Computed values

| Compound | Symmetry | System | Functional | Remark | Result |
|---|---|---|---|---|---|
| ZrMoGe | Pnma | r2SCAN structure, axes b < a < c | LAK | - | ρ₀λ product along a (constant mean free path approximation) 19.3 ×10⁻¹⁶ Ω m²; resistivity–mean free path product for transport along b, constant-λ approximation 32.4 ×10⁻¹⁶ Ω m²; ρλ along the c axis at constant λ 22.3 ×10⁻¹⁶ Ω m²; ρ×λ figure of merit (constant mean free path, from the isotropic average of the conductivity tensor) 23.5 ×10⁻¹⁶ Ω m² |
| BaPb | Cmcm | r2SCAN structure, axes c < a < b | PBEsol | - | ρ₀λ product along a (constant mean free path approximation) 45.1 ×10⁻¹⁶ Ω m²; resistivity–mean free path product for transport along b, constant-λ approximation 129 ×10⁻¹⁶ Ω m²; ρλ along the c axis at constant λ 32.8 ×10⁻¹⁶ Ω m²; ρ×λ figure of merit (constant mean free path, from the isotropic average of the conductivity tensor) 49.6 ×10⁻¹⁶ Ω m² |
| Li2Ga | Cmcm | r2SCAN structure, axes c < a < b | r2SCAN | - | ρ₀λ product along a (constant mean free path approximation) 16.8 ×10⁻¹⁶ Ω m²; resistivity–mean free path product for transport along b, constant-λ approximation 21.0 ×10⁻¹⁶ Ω m²; ρλ along the c axis at constant λ 11.8 ×10⁻¹⁶ Ω m²; ρ×λ figure of merit (constant mean free path, from the isotropic average of the conductivity tensor) 15.6 ×10⁻¹⁶ Ω m² |
| Li2Pd | P6/mmm | - | r2SCAN | not checked against measurements; the phonons aren't converged; the lattice has imaginary phonons at 295 K in one or more functionals | ρ₀λ product along a (constant mean free path approximation) 20.3 ×10⁻¹⁶ Ω m²; ρλ along the c axis at constant λ 7.33 ×10⁻¹⁶ Ω m²; orientation-averaged ρ₀λ figure of merit in the constant-mean-free-path approximation 12.8 ×10⁻¹⁶ Ω m² |